Computed values

[GGA-PBEsol] ordered Hf0.5Zr0.5S2 [P21/m, #11]: mean first-shell distance at the S site = 2.868 Å
[LDA] S5 Ta1 V1 [Pm, #6]: mean first-shell distance at the S site = 2.361 Å
[GGA-PBEsol] Al1 Ga1 P2 S8 [C2, #5]: mean first-shell distance at the S site = 2.057 Å